According to HSE06 + transition-state theory with r2SCAN prefactors, interstitial hydrogen in amorphous indium magnesium oxide (In:Mg = 5:1) (mean over samples) (remark: a learned potential made the glass; the activation energy is too high, to judge by measurements on In-Ga-Zn oxides) has a log D (base 10, D in cm²/s) for the +1 charge state at 100 °C of -18.2, a log D (base 10, D in cm²/s) for the +1 charge state at 200 °C of -14.7, a log D (base 10, D in cm²/s) for the +1 charge state at 300 °C of -12.4 and a log D (base 10, D in cm²/s) for the +1 charge state at 400 °C of -10.8.